- Co at the Cu(111)/TiN(111) coincidence interface with Ti-terminated TiN, most stable interstitial site, 0.66 nm² per solute atom, 4:3 coincidence of surface unit cells, 30° in-plane rotation, strain in TiN of -2.4% and -2.4%: r²SCAN (remark: not checked against measurements; an idealized interface, with no sites tried inside the TiN) segregation energy from a substitutional site in bulk Cu (negative if bound) 0.80 eV
- antipolar orthorhombic (Pbca) Hf0.5Zr0.5O2 doped with 3.12 cat.% Ca, charge-compensated by oxygen vacancies on 1.56% of the O sites, lattice-matched to the polar phase's (111) plane under +3% biaxial strain, own minimum-energy orientation, cation disorder from a single Zr16Hf15CaO63 SQS: PBEsol (remark: not checked against measurements) energy relative to the polar Pca21 film 3.5 meV per formula unit
- bare Cu(111), reaction SiMe2(C2H4CF3)(NMe2) → SiMe2(C2H4CF3)* + NMe2* (SiMe2(C2H4CF3)(NMe2) = (dimethylamino)dimethyl(3,3,3-trifluoropropyl)silane), 0.88 nm² cell: optB88-vdW//r²SCAN+rVV10 (remark: r2SCAN+rVV10 missed its lab check on barriers; crowded by its periodic images) activation barrier (from the adsorbed state) 1.88 eV, transition-state energy (relative to the separated reactants) 0.86 eV
- pseudomorphic Al on Ti(0001): PBEsol (remark: the same calculation in r2SCAN+rVV10 missed its lab check on wetting; the slab's magnetism may be an artefact) energy per atom to add monolayer 1 from the unstrained bulk metal (negative if it wets) -0.79 eV, energy per atom to add monolayer 2 from the unstrained bulk metal -0.03 eV, energy per atom to add monolayer 3 from the unstrained bulk metal 0.03 eV, change in surface energy from the first monolayer, against the bulk metal -1.73 J/m², binding energy per atom of the first monolayer against free atoms (positive if bound) 4.60 eV, energy per atom to bury the first monolayer under the substrate's top layer 0.31 eV
- HfCl3 + HCl abstraction channel of the gas-phase H + HfCl4 reaction: ωB97X-D3(BJ) Hf-Cl distance (reacting bond in the first reactant) 2.31 Å, Hf-Cl Mayer bond order (reacting bond in the first reactant) 1.17, Hirshfeld charge on the Hf in the first reactant 0.66 e
- pair of neutral Ti and Ga atoms in vacuum, lowest electronic state found, classical scattering, repulsive part of the potential, Ga projectile on a stationary Ti target, lab-frame energy: scalar-relativistic r²SCAN (remark: not checked against measurements) nuclear stopping cross section (at 246 eV) 427 eV Å², nuclear stopping cross section (at 737 eV) 760 eV Å², nuclear stopping cross section (at 2457 eV) 1280 eV Å², nuclear stopping cross section (at 7370 eV) 1970 eV Å²
- amorphous InGaZnO4, O atom (bonded to 2 Ga and 1 Zn; 2.94 Å from the defect) at an O vacancy (charge 0; the missing O was bonded to 2 Ga and 1 Zn; nearest metals Ga at 1.6 Å, Zn at 1.6 Å, Ga at 1.7 Å, Zn at 3.1 Å and In at 3.3 Å): r²SCAN (remark: not checked against measurements; a learned potential made the glass; with the core hole its sign may differ) initial-state O 1s binding-energy shift (relative to its element's mean in the defect-free film) 0.02 eV, initial-state O 1s binding-energy shift (relative to the same atom without the defect) -0.11 eV
- β-Si3N4(0001) with 6.0 OH and 6.0 NH per nm², reaction O-H* + SiMe3(NMe2) → O-SiMe3* + HNMe2 (SiMe3(NMe2) = (dimethylamino)trimethylsilane), 1.50 nm² cell: HSE06-D3(BJ)//r²SCAN+rVV10 (remark: r2SCAN+rVV10 missed its lab check on barriers; a higher saddle may lie on the way; the saddle covers only part of the step; the slab has a lower form) activation barrier (from the adsorbed state) 0.62 eV, transition-state energy (relative to the separated reactants) -0.36 eV
- HCl* → Cl* + H* on Cl-precovered Mo(110) (5.3 Cl atoms/nm²), supercell area of 1.12 nm²: harmonic transition-state theory on r²SCAN+rVV10//rev-vdW-DF2 (remark: the same calculation in rev-vdW-DF2 missed its lab check on clean surfaces' barriers; an adsorbed state may be short-lived; the saddle is mainly another motion than the bond's breaking) log10 of the forward rate constant in s⁻¹ (200 °C) 11.8, log10 of the forward rate constant in s⁻¹ (300 °C) 12.1, log10 of the forward rate constant in s⁻¹ (400 °C) 12.4
- reaction Ru(C6H6)(chd)(g) + 24 O3(g) → Ru(s) + 12 CO2(g) + 7 H2(g) + 24 O2(g), chd: 1,3-cyclohexadiene: rev-vdW-DF2 (remark: this method missed its lab check, putting depositions too far uphill) electronic reaction energy -79.67 eV, reaction free energy with each gas at 1 bar (200 °C) -92.25 eV, reaction free energy with each gas at 1 bar (300 °C) -94.71 eV, reaction free energy with each gas at 1 bar (400 °C) -97.14 eV
- monoclinic hafnia, Ag_i, charge +3, atom: Hf with 7 O at 2.02 to 2.25 Å and 1 Ag at 2.63 Å, 2.6 Å from the defect: HSE06 ΔSCF on r²SCAN geometries (remark: such values missed their lab check, which had only other elements; the frozen core may make Hf's shifts 10 to 20% too large) core-level Hf 4f binding-energy shift (relative to the perfect crystal) 0.79 eV
- Si(100)-(2×1) with two Cl atoms per dimer, one at each end, F atom (in F4Hf; bonded to Hf, and to Si of the surface) of reacted HfF4 (turned into ClF4Hf (with Cl from the slab, on Si)), coverage 0.85 × 10¹⁴ cm⁻²: r²SCAN+rVV10 (remark: other products may be lower) bond length F-Hf 2.36 Å, bond length F-Si (to the surface) 1.65 Å, height above the adsorbate-free surface's top heavy atom -0.4 Å
- gas-phase reaction MoI3 + NH3 → MoI2(NH2) + HI: transition-state theory on PBE0-D3(BJ) (remark: not checked against measurements; the barrier from the reactants' complex may be much higher) log10 of the rate per molecule in s⁻¹ under 100 Pa of the co-reactant (200 °C) -3.8, log10 of the rate per molecule in s⁻¹ under 100 Pa of the co-reactant (300 °C) -2.5, log10 of the rate per molecule in s⁻¹ under 100 Pa of the co-reactant (400 °C) -1.6
- a free-standing (001) film of 6 cation layers cut from anatase (I41/amd) TiO2, in-plane lattice relaxed, with areas as cut, bare: LDA on r²SCAN+rVV10 geometries (remark: not checked against measurements) surface energy (mean of both faces) 1.01 J/m2, magnitude of the difference between its faces' vacuum levels 0.00 eV
- the transition state for diffusion of N into the stepped Ir(211) surface, 1.4 N atoms/nm², between its most stable site up to 2.15 Å deep and that 2.15 to 4.3 Å deep: rev-vdW-DF2 largest displacement of a host atom 0.36 Å, strain energy of the host lattice 2.01 eV
- pair of neutral Ca and Ta atoms in vacuum, lowest-energy electronic state found: scalar-relativistic r²SCAN highest occupied orbital energy (1.3 Å apart) -2.88 eV, highest occupied orbital energy (1.4 Å apart) -2.80 eV, highest occupied orbital energy (1.5 Å apart) -2.69 eV, highest occupied orbital energy (1.6 Å apart) -2.67 eV, highest occupied orbital energy (1.8 Å apart) -3.33 eV, highest occupied orbital energy (2 Å apart) -3.29 eV
- perovskite phase of PbTiO3, epitaxial (001) film, in-plane biaxial strain of +1%, orthorhombic Amm2, pseudocubic a ≤ b: LDA (remark: the same calculation in PBEsol on the r2SCAN+rVV10 structure missed its lab check) optical permittivity along a 7.47, optical permittivity along b 7.47, optical permittivity along c 7.84
- gas-phase reaction RhCp(CO)(NMe3) → RhCp(NMe3) + CO: a collision-limit estimate on PBE0-D3(BJ) (remark: not checked against measurements) log10 of an upper bound on the high-pressure rate constant in s⁻¹ (200 °C) -5.5, log10 of an upper bound on the high-pressure rate constant in s⁻¹ (300 °C) -1.2, log10 of an upper bound on the high-pressure rate constant in s⁻¹ (400 °C) 1.9
- amorphous SiO2 with 4.1 OH per nm², band of the O-H stretch of weakly hydrogen-bonded OH bonded to Si (one mode per cell) at the reacting site after the step O-H* + Si(nPr)Cl3 → O-Si(nPr)Cl2* + HCl, 1.5 nm² cell: PBEsol (remark: one small patch, and a learned potential made the glass; the product may have lower forms) mean length of the stretching bonds 0.985 Å
- CrB-type niobium monoboride, (111) single crystal, in-plane transport perpendicular to [10-1], fully diffuse surface scattering (p = 0): r²SCAN + a Boltzmann size-effect model (remark: not checked against measurements; its bulk resistivity comes from a calculation that missed its lab check) thin-film resistivity at 295 K (5 nm thick) 20.3 μΩ cm, thin-film resistivity at 295 K (10 nm thick) 14.9 μΩ cm, thin-film resistivity at 295 K (20 nm thick) 11.8 μΩ cm
- ZrO2:Ti (Pca2₁, Ti on 6.25% of cation sites), (111) epitaxial film, biaxial strain of -2%, alloy modelled by one Zr30Ti2O64 SQS, spatially uniform switching by oxygen transit through the metal planes, via Pbcm: r²SCAN+rVV10 volume per cation site (at the transition state) 32.28 Å³, calculated band gap (at the transition state) 3.60 eV
- formation of W(N(CH3)2)Cl4 and SiH3Cl from WCl5 and SiH3N(CH3)2 by gas-phase ligand exchange: ωB97M-V//ωB97X-D3(BJ) (remark: not checked against measurements; strong spin-orbit coupling is left out) reaction enthalpy at 298 K -70.9 kJ/mol, Gibbs energy of reaction at 100 °C and 1 bar -69.0 kJ/mol, Gibbs energy of reaction at 200 °C and 1 bar -67.9 kJ/mol, Gibbs energy of reaction at 300 °C and 1 bar -66.8 kJ/mol, Gibbs energy of reaction at 400 °C and 1 bar -65.6 kJ/mol
- amorphous oxide with a metal composition of In:Ga:Zn = 1:3:2, Ga atom (neighbours O at 1.83, 1.88, 1.95 and 2.07 Å; nearest metal Ga at 2.99 Å; 1.67 Å from the defect) at an O vacancy (charge +1; the missing O was bonded to 3 Ga; nearest metals Ga at 1.7 Å, Ga at 1.7 Å, Zn at 3.1 Å, Ga at 3.3 Å and Zn at 3.3 Å): r²SCAN (remark: not checked against measurements; a learned potential made the glass; this method's Ga and In couplings were 30 to 70% too small in two measured radicals; the isotropic part lacks core polarization; this form is never the stable one in HSE06) isotropic ⁶⁹Ga hyperfine coupling 285 MHz, principal ⁶⁹Ga hyperfine value (smallest in size) 259 MHz, principal ⁶⁹Ga hyperfine value (middle in size) 261 MHz, principal ⁶⁹Ga hyperfine value (largest in size) 334 MHz
- bixbyite In2O3 (Ia-3), Cu on In's site, charge +1, spin 3/2, on the In site with 6 O at a mean 2.18 Å, about C1 symmetry, nucleus: O with 1 Cu at 2.02 Å and 2 In at 2.26 to 2.37 Å, 2.02 Å from the atom with the most spin: DD-PBE0 on HSE06 geometries (remark: the ground state is unsure) isotropic ¹⁷O hyperfine coupling a -27.1 MHz, axial ¹⁷O hyperfine coupling b (A∥ = a + 2b) -35.3 MHz, quadrupole coupling eQVzz/h of ¹⁷O -12.3 MHz, net spin on the atom (in its Voronoi cell) 0.857 electrons